{"formula": "Ag3Y2", "sg": "I4/mmm, #139", "xc": "GAM", "remark": "without LO-TO splitting", "top zone-centre optical mode [cm-1]": 144}
{"formula": "InTa3", "sg": "P4/mmm, #123", "case": "+0.8% uniaxial strain along [001]", "xc": "PBEsol", "resistivity ρ at 300 K [μΩ cm]": 26.7}
{"formula": "V3MoSi2Ge2", "sg": "Pmm2", "xc": "PET-OMAD-S (machine-learned potential)", "cell volume per atom [Å^3/atom]": 13.8}
{"formula": "ordered K1.5Na0.5Se", "sg": "P-4m2, #115", "xc": "LDA", "computed band gap [eV]": 1.77}